Relaxed structures from a DFT study of Si on Al's site near the interface of amorphous Al2O3 on amorphous InGa3Zn2O8

They can include metastable forms and reference structures, such as a clean host or a free molecule. Learned potentials proposed many of the starting structures, and made any amorphous part.

A periodic cell (Al103Ga60In20O316SiZn40, charge +1), relaxed in HSE06:
540
Lattice="11 11 0 -11 11 0 0 0 25.3497" pbc="T T T"
Ga -2.669 3.907 0.164
O -3.162 9.359 0.217
Ga -2.6 14.889 0.212
O 7.871 9.127 0.255
O 0.232 9.89 0.254
O 0.282 20.875 0.258
In 2.571 3.918 0.381
In 2.532 14.901 0.411
O -5.408 7.2 0.706
O 5.977 7.154 0.707
Zn -3.516 11.291 0.681
Zn -7.412 11.696 0.669
Zn 3.574 11.691 0.675
Ga -1.454 9.069 0.93
Ga -5.404 16.239 0.937
Ga 5.538 16.249 0.949
Ga -1.397 20.041 0.907
O 3.74 5.527 1.04
Ga 3.444 18.332 0.977
Ga 3.237 7.327 1.051
Zn 8.001 11.96 1.087
O -2.045 16.461 1.131
O 3.683 16.465 1.127
O -2.089 5.359 1.24
In -0.094 6.157 1.228
O 1.41 7.696 1.178
O -5.224 14.198 1.191
O 5.776 14.198 1.188
In -0.016 17.164 1.242
O 1.511 18.699 1.171
O -2.047 2.735 1.541
O -1.989 13.827 1.599
O 0.334 0.96 1.738
Zn -0.031 2.846 1.663
O -7.727 10.139 1.742
O 3.244 10.112 1.728
O 0.34 11.936 1.744
O -8.054 13.335 1.671
O 2.959 13.305 1.688
Zn -0.041 13.847 1.665
Zn -9.561 9.673 1.876
Zn 1.367 9.942 1.882
O -2.052 10.534 2.135
O 9.016 10.546 2.077
O -4.743 11.367 2.195
O 6.416 11.462 2.162
O -1.17 7.772 2.327
O 0.748 15.462 2.35
O -1.126 18.785 2.322
O 0.657 4.478 2.371
Ga -4.963 13.114 2.614
Ga 5.977 13.149 2.648
O 3.949 7.803 2.709
Zn -2.709 17.402 2.739
O -5.026 5.53 2.791
Zn -2.735 6.425 2.809
O -7.092 7.829 2.751
O -5.036 16.529 2.783
O -3.781 8.019 3.101
Zn -2.302 3.7 3.208
O 7.275 7.986 3.208
Ga 10.31 11.348 3.174
Ga -0.779 11.388 3.158
Ga -5.413 7.309 3.323
Ga 5.622 7.302 3.344
Zn -2.282 14.655 3.277
Ga 3.801 9.871 3.441
In 7.265 10.011 3.401
Ga -7.168 9.893 3.455
In -3.738 10.024 3.475
Ga -8.188 13.036 3.46
Ga 2.795 13.036 3.475
O 0.329 9.853 3.599
O 0.377 20.816 3.592
O 0.954 6.744 3.89
Ga -0.297 8.081 3.945
O -3.728 13.464 3.931
O 7.283 13.52 3.906
O -6.36 13.551 3.854
O 4.617 13.564 3.889
Zn -6.235 15.584 3.909
Zn 4.762 15.616 3.935
O 0.935 17.725 3.886
Ga -0.308 19.065 3.965
Ga 1.231 4.832 4.087
O -8.155 11.37 4.132
O 2.821 11.358 4.111
Ga 1.246 15.823 4.091
O -1 1.848 4.251
O -2.297 5.234 4.301
Zn 2.811 7.134 4.315
O 5.394 9.747 4.323
O -1.017 12.87 4.273
O -2.309 16.235 4.287
Zn 2.786 18.145 4.296
O -5.601 9.76 4.388
O 1.737 2.965 4.577
O 3.083 5.207 4.644
O 1.734 13.962 4.6
O 3.081 16.22 4.677
O -2.373 10.698 4.929
O 8.628 10.694 4.872
O -8.058 8.926 5.015
O 2.938 8.93 4.989
O -5.888 7.221 5.149
O 5.075 7.221 5.142
Zn -9.405 10.344 5.129
Zn 1.566 10.341 5.118
Ga -2.718 12.537 5.212
Ga 8.281 12.543 5.161
O -0.984 8.034 5.621
Ga -5.541 13.464 5.564
Ga 5.448 13.475 5.594
O -5.108 15.27 5.616
O 5.889 15.273 5.636
O -0.978 19.035 5.641
O 0.506 4.709 5.828
O 0.505 15.712 5.833
Zn -0.312 2.911 5.861
Zn -0.313 13.918 5.883
Ga -6.407 8.855 5.967
Ga 4.595 8.867 5.95
O -4.379 12.158 6.1
O 6.619 12.152 6.056
In -3.195 4.971 6.194
In -3.198 15.983 6.187
Zn 4.794 5.862 6.424
Zn 4.792 16.883 6.442
O -2.265 2.854 6.476
In 2.417 3.87 6.524
O -2.265 13.865 6.5
In 2.414 14.885 6.544
Zn -0.269 6.354 6.588
Zn -0.268 17.349 6.604
In -1.891 9.588 6.696
In 9.098 9.602 6.669
O 0.565 10.31 6.708
O -6.968 13.457 6.739
O 0.557 21.315 6.697
O 4.02 13.461 6.758
O -6.478 10.448 6.984
O 4.524 10.456 6.958
O -3.913 9.189 7.223
O 7.078 9.192 7.19
O 0.946 2.481 7.448
Ga -4.709 10.826 7.377
Ga 6.295 10.835 7.356
O -1.831 5.728 7.46
O 1.308 7.086 7.482
O 0.946 13.485 7.463
O -1.838 16.734 7.462
O 1.293 18.089 7.506
O 3.599 5.103 7.729
O -4.699 6.02 7.668
O 3.6 16.111 7.746
O -4.702 17.017 7.652
O -6.791 8.055 7.78
O 4.213 8.063 7.763
Ga 0.841 8.773 7.8
Zn -9.516 11.607 7.789
Zn 1.483 11.611 7.791
Ga 0.827 19.782 7.796
O -2.138 11.273 8.08
O 8.847 11.274 8.056
Ga -6.565 12.937 8.449
O -0.904 8.875 8.487
Ga 4.434 12.941 8.465
In -2.963 13.222 8.489
In 8.046 13.226 8.473
O -0.918 19.904 8.488
Ga 3.857 9.8 8.645
Zn 2.865 6.715 8.695
Ga -7.149 9.796 8.661
O -4.882 12.179 8.69
O 6.123 12.188 8.667
Zn 2.858 17.719 8.708
In -4.83 7.836 8.781
In 6.172 7.838 8.76
O 2.036 9.544 8.912
O -8.975 9.554 8.907
O 3.154 11.742 8.892
O -7.852 11.751 8.895
Ga -5.548 15.845 8.957
Ga 5.456 15.848 8.967
O -3.877 3.994 9.072
O -3.882 14.997 9.078
Ga 0.367 2.753 9.222
Zn -2.225 5.137 9.233
Ga 0.366 13.753 9.239
Zn -2.228 16.133 9.233
O -1.356 3.224 9.52
O -1.359 14.223 9.53
O -5.528 9.714 9.617
O 5.483 9.723 9.593
O 0.256 0.88 9.688
O 0.261 11.882 9.707
O -6.517 14.316 9.651
O 4.488 14.318 9.665
O 1.61 3.966 9.839
Ga -1.399 10.94 9.782
Ga 9.602 10.926 9.754
O 1.609 14.972 9.845
Ga -1.515 7.927 9.934
Ga -1.52 18.93 9.927
O -6.139 6.311 9.979
O 4.855 6.312 9.962
O -3.23 7.328 9.981
O -3.235 18.33 9.97
O -0.943 6.249 10.357
Zn -9.069 11.075 10.384
Zn 1.938 11.066 10.383
O -0.947 17.252 10.354
Zn 6.303 11.251 10.549
O 8.226 12.002 10.543
O 2.101 6.934 10.628
Zn -4.71 11.25 10.563
O -2.781 12.008 10.561
O 2.1 17.937 10.637
Ga 3.08 3.361 10.834
Ga 3.079 14.371 10.842
O -1.203 9.487 11.001
O -1.206 20.487 10.996
In 0.733 5.428 11.165
In 0.728 16.432 11.169
O -8.024 9.812 11.352
O 2.986 9.808 11.351
O -8.556 12.773 11.544
O 2.449 12.775 11.538
In -1.86 2.581 11.663
In -1.861 13.584 11.673
Zn -3.151 17.312 11.746
Zn -3.151 6.313 11.754
Ga 4.453 6.366 11.767
Ga 4.453 17.371 11.783
Ga 2.208 8.286 11.91
Ga 2.207 19.288 11.919
O -0.028 3.549 11.983
O 3.571 4.672 12.047
O -0.024 14.545 11.988
O -5.667 12.019 12.076
O 5.342 12.02 12.063
O 3.566 15.678 12.057
O -2.78 4.452 12.156
O -2.777 15.454 12.159
O -4.91 6.906 12.43
O 6.089 6.903 12.419
Zn 3.705 11.149 12.541
Zn -7.301 11.143 12.553
O -0.681 1.106 12.844
Ga 1.103 1.557 12.849
O -0.681 12.101 12.843
Ga 1.101 12.559 12.839
Ga -1.135 20.101 12.849
Ga -1.132 9.1 12.858
O 3.508 7.463 12.979
O -2.488 7.845 12.969
O 0.644 8.324 13.005
O 3.507 18.47 12.993
O -2.49 18.845 12.959
O 0.639 19.323 13.007
O 0.624 5.647 13.282
O 0.621 16.645 13.284
Ga -4.797 12.855 13.424
Ga 6.202 12.857 13.416
Ga 6.756 8.238 13.548
O -9.002 11.082 13.544
O 2.003 11.085 13.531
Ga -4.243 8.24 13.559
O -2.954 13.105 13.621
O 8.046 13.105 13.617
Al 0.064 4.055 13.697
O -4.988 14.665 13.686
O 6.01 14.665 13.685
Al 0.07 15.051 13.705
Al -3.163 4.085 13.842
Zn 4.139 4.144 13.782
O -4.42 10.033 13.798
O 6.579 10.031 13.789
Al -3.161 15.083 13.843
Zn 4.139 15.146 13.787
O 1.305 2.871 14.085
O 1.313 13.865 14.081
Al 0.721 7.051 14.284
Al 0.717 18.05 14.284
O -1.26 10.025 14.442
O 9.731 10.027 14.432
O -1.439 4.026 14.609
Ga -1.534 11.943 14.594
Ga 9.465 11.949 14.59
O -1.438 15.021 14.61
O -3.476 5.601 14.806
Al -7.239 7.496 14.843
Al 3.766 7.49 14.82
O -3.473 16.599 14.806
O 4.239 5.706 15.031
O 4.236 16.707 15.036
O -5.198 7.613 15.109
O 5.801 7.611 15.098
O -7.602 9.3 15.101
O 3.403 9.294 15.087
O -5.46 12.357 15.128
O 5.54 12.358 15.123
Al -8.958 10.479 15.177
Al 2.047 10.477 15.158
O 2.119 6.779 15.263
O -0.642 7.28 15.339
Al -4.496 10.84 15.332
Al 6.507 10.842 15.321
O 2.111 17.774 15.267
O -0.647 18.28 15.338
O 3.332 3.433 15.511
O 3.331 14.429 15.512
Al -5.092 5.793 15.64
Al -5.09 16.787 15.636
Al -2.204 6.495 15.749
Al -2.205 17.491 15.755
O -0.43 1.907 15.898
Al 1.484 2.522 15.859
Al 2.592 5.128 15.899
Al -1.007 8.995 15.949
O -2.902 11.373 15.917
O 8.097 11.376 15.915
O -0.422 12.901 15.892
Al 1.487 13.511 15.856
Al 2.585 16.122 15.896
Al -1.016 19.997 15.933
O 0.724 9.653 16.04
O 0.899 4.284 16.136
O -2.69 8.221 16.098
O -8.673 11.972 16.055
O 2.334 11.96 16.052
O 0.891 15.274 16.127
O -2.694 19.221 16.093
O 0.704 20.66 16.051
Al -6.168 13.696 16.176
Al 4.834 13.699 16.176
Al -1.115 3.571 16.405
Al -1.105 14.564 16.404
O -5.221 9.802 16.531
O 5.784 9.806 16.523
O -5.127 15.121 16.488
O 5.87 15.126 16.491
Al -4.36 8.218 16.748
Al 6.633 8.213 16.737
Al -6.887 9.361 16.744
Al 4.119 9.357 16.721
O -1.943 5.182 16.941
O -1.939 16.175 16.944
O -2.83 2.873 16.959
O -6.898 7.648 17.006
O 4.127 7.652 17.017
O -2.819 13.866 16.961
O -4.239 6.377 17.183
O -4.237 17.374 17.176
Al -3.607 4.421 17.369
Al -3.603 15.407 17.364
Al -2.928 12.207 17.485
Al 8.067 12.215 17.48
O 2.727 5.32 17.638
O -8.055 10.202 17.634
O 2.974 10.196 17.639
O 2.714 16.311 17.635
O -6.598 12.94 17.668
O 4.404 12.941 17.668
O 1.636 2.532 17.819
Al 1.22 9.618 17.77
O 1.642 13.523 17.816
Al 1.196 20.622 17.786
Al -8.229 12.028 17.927
Al 2.78 12.019 17.926
O -0.71 9.111 18.1
O -0.722 20.112 18.126
O -0.604 3.462 18.224
Al 1.266 4.351 18.23
Al 2.972 6.989 18.168
O 1.506 7.96 18.238
O -0.592 14.455 18.229
Al 1.263 15.341 18.24
Al 2.952 17.983 18.158
O 1.489 18.958 18.242
O -4.358 11.616 18.336
O 6.637 11.62 18.337
O -4.059 8.537 18.475
O 6.936 8.537 18.461
O -1.523 11.811 18.487
O 9.452 11.813 18.5
Al 0.02 1.808 18.564
O 0.213 5.74 18.574
O -10.025 11.202 18.608
O 1.005 11.188 18.609
Al 0.038 12.799 18.571
O 0.213 16.735 18.588
Al -3.647 6.837 18.939
Al -3.656 17.833 18.929
Al -1.431 5.063 18.958
Al -0.142 7.437 18.954
Al -1.433 16.055 18.958
Al -0.159 18.434 18.958
O -3.396 4.79 19.089
O -1.903 6.87 19.098
O -3.405 15.777 19.085
O -1.914 17.858 19.09
Al -5.765 12.543 19.21
Al 5.235 12.557 19.213
Al -1.424 10.244 19.343
Al -4.519 10.062 19.397
Al 6.483 10.07 19.364
Al 9.549 10.243 19.354
O -6.185 9.362 19.637
O 4.856 9.352 19.702
O -7.495 11.923 19.669
O 3.517 11.921 19.679
O 3.561 6.827 19.806
O 3.561 17.814 19.785
O 1.958 4.264 20.039
O 1.964 15.248 20.041
O 6.065 6.448 20.102
O -4.941 6.45 20.096
O -4.952 13.91 20.129
O 6.05 13.928 20.12
O 8.047 10.046 20.233
O -2.922 10.085 20.221
O 0.558 1.889 20.279
O 0.581 12.867 20.283
Al -9.938 11.147 20.491
Al 1.111 11.124 20.492
Al -4.762 15.698 20.505
Al 6.234 15.713 20.517
Al -6 7.841 20.628
O -8.822 9.741 20.592
O 2.248 9.729 20.63
O -5.172 11.461 20.625
O 5.827 11.481 20.641
O -1.116 4.697 20.68
O 0.308 7.494 20.67
Al 5.01 7.827 20.676
Al -7.143 10.454 20.672
Al 3.918 10.48 20.708
O -1.122 15.689 20.682
O 0.269 18.488 20.68
Al 3.023 5.489 20.798
O -0.439 10.299 20.772
Al 3.024 16.486 20.79
O -0.485 21.325 20.792
Al 1.396 3.06 21.218
Al 1.423 14.033 21.224
O 4.46 4.609 21.386
O 4.448 15.597 21.382
Al 0.146 5.83 21.524
Al 1.844 8.13 21.545
Al -4.335 12.821 21.469
Al 6.648 12.862 21.471
Al 0.145 16.809 21.524
Al 1.815 19.14 21.52
O -4.658 8.613 21.589
O 6.332 8.551 21.705
O 1.902 6.237 21.933
O -7.321 8.232 21.871
O 3.704 8.156 21.947
Al 7.695 9.549 21.895
Al -3.295 9.586 21.88
O 1.899 17.252 21.911
O -3.73 4.878 22.028
O -2.664 13.347 21.965
O 8.327 13.328 21.989
O -3.73 15.873 22.023
Al -2.036 4.236 22.146
Al -2.045 15.2 22.134
O -8.236 13.449 22.236
O 2.789 13.405 22.239
O -9.912 11.38 22.294
O 1.126 11.355 22.293
O 0.519 3.992 22.398
O 0.545 14.985 22.39
O -6.999 10.945 22.474
O 4.055 10.866 22.542
Al -0.273 10.157 22.582
Al -6.782 14.375 22.634
Al 4.208 14.383 22.647
Al -0.285 21.163 22.597
O -1.132 6.058 22.739
O -1.814 9.066 22.715
O -1.813 20.045 22.723
O -5.288 13.448 22.836
O 5.703 13.465 22.844
O -1.134 17.017 22.762
O 7.203 11.04 22.906
O -3.799 11.104 22.851
O 0.897 8.793 23.05
Al -8.437 11.828 23.032
O 0.893 19.803 23.031
Al 2.601 11.784 23.054
Al -4.36 5.781 23.425
O -5.922 6.42 23.407
Al 8.491 12.304 23.45
Al -4.365 16.724 23.431
O 5.068 6.337 23.541
Al -1.684 7.481 23.527
Al -6.716 7.934 23.466
Al 4.294 7.858 23.542
Al -5.536 10.82 23.503
Al -2.475 12.361 23.451
Al -1.636 18.469 23.523
Al 5.516 10.752 23.598
O -0.971 11.482 23.849
O -1.662 3.837 23.936
O 10.005 11.459 23.891
O -1.661 14.75 23.921
O -3.351 7.116 24.025
O -3.369 18.134 23.985
Al 0.102 3.957 24.065
O -5.549 9.161 24.127
Al 0.102 14.954 24.053
O 5.589 9.032 24.257
O -6.884 14.47 24.398
O 4.088 14.479 24.408
O 2.962 19.027 24.631
O 2.973 8.062 24.695
O 2.137 11.542 24.703
O -8.842 11.568 24.692
O -4.325 4.623 24.825
Al 1.086 8.396 24.796
O 7.578 12.996 24.819
Al -5.224 13.593 24.754
Al 5.728 13.578 24.756
O -4.271 15.56 24.816
Al 1.137 19.37 24.768
O -5.813 11.863 24.903
O 5.136 11.862 24.896
O -3.41 12.912 24.864
O 0.979 5.131 25.034
O -0.704 7.683 24.996
Si 6.764 8.118 25.044
Al -4.369 8.195 25.038
O 0.972 16.134 25.013
O -0.645 18.673 24.976
O 0.531 2.576 25.071
O 0.549 13.582 25.074
Al 0.444 0.736 25.211
Al 0.412 11.75 25.175
